When Si: silicon with 1 B and 2 P added, and 2 Si removed, in charge state +1, structure 76e9ec is calculated with PBEsol, the energy change from the start is -1.27 eV.